Computed values

[r²SCAN shifted to the HSE06 gap] Pb₃Cd₂O₈ in C2/m: calculated absorption onset energy minus bandgap = 0.52 eV, lowest photon energy with direct absorption coefficient α_dir ≥ 10 μm⁻¹ = 2.80 eV, α_dir(589 nm) = 2.6 per μm, ideal solar conversion efficiency of a 0.5 micron thick PV cell without phonon-assisted absorption = 17.4 %
[r²SCAN+U shifted to the HSE06 gap] LiYMo3O8 in P3m1: calculated absorption onset energy minus bandgap = 0.52 eV, lowest photon energy with direct absorption coefficient α_dir ≥ 10 μm⁻¹ = 3.80 eV, α_dir(589 nm) = 1.6 per μm, ideal solar conversion efficiency of a 0.5 micron thick PV cell without phonon-assisted absorption = 16.3 %
[r²SCAN shifted to the HSE06 gap] Ba₃CaBi₂O₉ in Immm: calculated absorption onset energy minus bandgap = 0.55 eV, lowest photon energy with direct absorption coefficient α_dir ≥ 10 μm⁻¹ = 2.98 eV, α_dir(589 nm) = 0.048 per μm, ideal solar conversion efficiency of a 0.5 micron thick PV cell without phonon-assisted absorption = 11.1 %
[r²SCAN+rVV10 shifted to the HSE06 gap] Ba4N2BrCl in R-3m: calculated absorption onset energy minus bandgap = 0.46 eV, lowest photon energy with direct absorption coefficient α_dir ≥ 10 μm⁻¹ = 2.97 eV, α_dir(589 nm) = 0.20 per μm, ideal solar conversion efficiency of a 0.5 micron thick PV cell without phonon-assisted absorption = 13.5 %
[r²SCAN+rVV10 shifted to the HSE06 gap] Cs₂PtI₄Br₂ in I4/mmm: calculated absorption onset energy minus bandgap = 0.81 eV, lowest photon energy with direct absorption coefficient α_dir ≥ 10 μm⁻¹ = 2.30 eV, α_dir(589 nm) = 4.9 per μm, ideal solar conversion efficiency of a 0.5 micron thick PV cell without phonon-assisted absorption = 12.2 %
[r²SCAN+rVV10 shifted to the HSE06 gap] W2MoTe2Se4 in P3m1: calculated absorption onset energy minus bandgap = 0.72 eV, lowest photon energy with direct absorption coefficient α_dir ≥ 10 μm⁻¹ = 1.75 eV, α_dir(589 nm) = 17 per μm, ideal solar conversion efficiency of a 0.5 micron thick PV cell without phonon-assisted absorption = 13.5 %
[r²SCAN shifted to the HSE06 gap] ZnCoON in P4/nmm: calculated absorption onset energy minus bandgap = 0.15 eV, lowest photon energy with direct absorption coefficient α_dir ≥ 10 μm⁻¹ = 2.71 eV, α_dir(589 nm) = 0.00 per μm, ideal solar conversion efficiency of a 0.5 micron thick PV cell without phonon-assisted absorption = 12.5 %
[r²SCAN+rVV10 shifted to the HSE06 gap] K₂AgSb in Cmcm: calculated absorption onset energy minus bandgap = 0.46 eV, lowest photon energy with direct absorption coefficient α_dir ≥ 10 μm⁻¹ = 2.36 eV, α_dir(589 nm) = 0.52 per μm, ideal solar conversion efficiency of a 0.5 micron thick PV cell without phonon-assisted absorption = 15.7 %